gas-phase ion-pair formation e⁻ + Hf(EtCp)(NMe2)2 → Hf(NMe2)2⁺ + EtCp⁻ + e⁻ | B2GP-PLYP-D3(BJ)//ωB97X-D3(BJ) (remark: not checked against measurements) | thermochemical threshold at 0 K 8.32 eV
reaction Mo((CH3)3CN)2(N(CH3)2)2* + O* → Mo((CH3)3CN)2(CH3NCH2)(N(CH3)2)* + OH* on Mo(110) precovered with 4.6 O per nm², cell cross-section 1.75 nm^2 | r²SCAN+rVV10//rev-vdW-DF2 (remark: the same calculation in rev-vdW-DF2 missed its lab check on clean surfaces' barriers) | activation energy relative to the separately adsorbed reactants 1.64 eV
amorphous In-Ga-Zn oxide (In:Ga:Zn = 4:2:3), In atom (bonded to 5 O; 3.76 Å from the defect) at an O vacancy (charge +2; the missing O was bonded to 1 Ga and 2 Zn; nearest metals Zn at 2.0 Å, Ga at 2.1 Å, Zn at 2.3 Å, In at 3.5 Å and Ga at 3.6 Å) | LAK on r²SCAN geometries (remark: such values missed their lab check, which had only other elements; a learned potential made the glass) | C_Q(¹¹⁵In) 261 MHz
hexagonal CuSe, after r2SCAN structural relaxation | HSE06 + Boltzmann transport with a constant mean free path (remark: the same calculation in r2SCAN missed its lab check; so anisotropic that a polycrystal's value can lie far from the mean) | ordinary R_H (B ∥ a, B → 0, 295 K) 4.79 ×10⁻¹⁰ m³/C | ordinary weak-field Hall coefficient at 295 K with the field along the c axis (negative for electron-like carriers) 7.82 ×10⁻¹⁰ m³/C | 295 K ordinary Hall coeff. (low field, avg. over directions, − for electrons, + for holes) 5.80 ×10⁻¹⁰ m³/C
amorphous In-Ga-Zn-O (In:Ga:Zn = 1:1:4), Zn atom (bonded to 4 O; 3.97 Å from the defect) at interstitial H (charge +1; as a hydroxyl; nearest metals Zn at 2.5 Å, Zn at 2.5 Å, Zn at 2.6 Å, Zn at 2.7 Å and Ga at 3.2 Å) | DFT-r2SCAN (remark: not checked against measurements; a learned potential made the glass; without the cell's charged background, about 0.2 eV higher per unit of positive charge; with the core hole its sign may differ) | Zn 1s binding energy shift without final-state effects, relative to the Zn average in the defect-free film 0.54 eV | Zn 1s BE shift (initial state only, same atom, defective minus pristine) 0.02 eV
Bernal-stacked bilayer BN in the parallel Ab Bc configuration, site order bottom to top, uppercase = anion, symmetric double-gate doping, T_el = 300 K, fixed ions, ΔV = V_vac(top) − V_vac(bottom), each extrapolated to the midplane of the outermost atoms | rev-vdW-DF2 with spin-orbit coupling (remark: the same calculation in r2SCAN+rVV10 missed its lab check) | potential jump when doped with 3×10¹³ h⁺/cm² 25.7 mV | potential jump when doped with 1×10¹³ h⁺/cm² 68.3 mV | potential jump when doped with 0.3×10¹³ h⁺/cm² 108.9 mV | electrostatic potential step without doping 133.4 mV
gas-phase reaction AlI3 + HF → AlFI2 + HI | transition-state theory on r²SCAN-D4//PBE0-D3(BJ) (remark: not checked against measurements; the saddle lies below the separated products; the reactants first form a complex; the barrier from the reactants' complex may be much higher; at the collision or kT/h limit) | log10 of the pseudo-first-order rate constant in s⁻¹ at 100 Pa of co-reactant and 200 °C 6.9 | log10 of the pseudo-first-order rate constant in s⁻¹ at 100 Pa of co-reactant and 300 °C 6.9
Heusler Cu2InSc | PBEsol + Boltzmann transport (remark: the same calculation in r2SCAN missed its lab check) | resistivity due to electron-phonon scattering at 295 K 14.1 uOhm cm | resistivity due to electron-phonon scattering at 373 K 17.9 uOhm cm | resistivity due to electron-phonon scattering at 673 K 32.0 uOhm cm
F at the Mo(110)/Ru(0001) coincidence interface, areal solute density 1/1.05 nm⁻², commensurate 15:16 surface cells, θ = 24.7°, ε(Ru) = 3%, 0.9% | DFT-r2SCAN (remark: not checked against measurements; an idealized interface, with no sites tried inside the Ru) | solute segregation energy from a bulk Mo substitutional site to the Ru fracture surface (negative = favourable) -4.32 eV
perovskite CaTiO3 with 1 Y for Ca and 1 Al for Ti in 8 formula units, one quasi-random cell, stress-free, space group P1 | HSE06 on r²SCAN+rVV10 geometries (remark: not checked against measurements) | calculated band gap 4.04 eV
GaN in P63mc, Zr on Ga's site at the inversion domain boundary of the type IDB* on (10-10), charge +1 | PBEsol on r²SCAN geometries (remark: not checked against measurements) | segregation energy at the site closest to the fault plane (negative = bound) -0.080 eV | E_seg at the most stable site near the fault, negative for binding -0.076 eV
bare rutile SnO2(110), ordered monolayer of the phosphonic acid C18H39O3P (R-PO(OH)2 → RPO3H* + H*, R = octadecyl, H* on a surface anion), molecular coverage 3.11 nm⁻², 2 per periodic cell | rev-vdW-DF2 (remark: not checked against measurements; sensitive to the slab's thickness; a proton has passed between the heads, so the equation gives their average form) | grafting energy per molecule from the vapour onto the ungrafted surface (favourable when negative) -4.67 eV | monolayer formation energy per unit area from the uncoated surface and the gas (negative if favourable) -14.5 eV/nm²
cyclo[C(CH2CH3)CH2CH2CH2CH]* on Ni-terminated δ-Ni2Si(100) (b < a < c setting) | optB88-vdW//rev-vdW-DF2 (remark: the same calculation in rev-vdW-DF2 missed its lab check) | E_ad (negative = bound) -1.65 eV | E_f (vs. CH4(g), H2(g)) 4.23 eV
a-SiO2 with OH:Si = 1:6 (Si36O75H6 cell), one HF molecule | transition-state theory on rev-vdW-DF2 on r²SCAN+rVV10 geometries (remark: not checked against measurements; the glass is a bond-switching model; may hold only below about 10^1 Pa; uncertain by an order of magnitude or more; a real film may be far more permeable; in some cells a lower path may be missing) | base-10 logarithm of the dilute-gas permeability P in mol/(m s Pa) at 25 °C, median across 5 cells -18.7
the reaction Mo(NH2)Cl* → Mo(NH)Cl* + H* on Mo/N-terminated β-Mo2N(001) | harmonic transition-state theory on rev-vdW-DF2 (remark: this method missed its lab check on barriers; the program warned about an electronic state) | base-10 logarithm of the forward reaction rate constant in s⁻¹ at 200 °C 3.1 | base-10 logarithm of the forward reaction rate constant in s⁻¹ at 300 °C 4.9 | base-10 logarithm of the forward reaction rate constant in s⁻¹ at 400 °C 6.2
O-deficient Al-doped monoclinic ZrO2 (P21/c), 6.25% of cations replaced by Al, 1.56% of O sites vacant to balance the dopant and 3.12% more vacant and uncompensated, relaxed lattice parameters and positions (zero stress), one Zr30Al2O61 SQS, no configurational averaging | DFT-PBEsol (remark: not checked against measurements; the gap is narrow, which makes responses unsure) | average clamped static dielectric constant 20.4 | mean optical dielectric constant 6.03 | smallest principal static relative permittivity, strain-clamped 16.6 | middle principal static relative permittivity at fixed strain 21.1 | maximum principal static dielectric constant, strain-clamped 23.5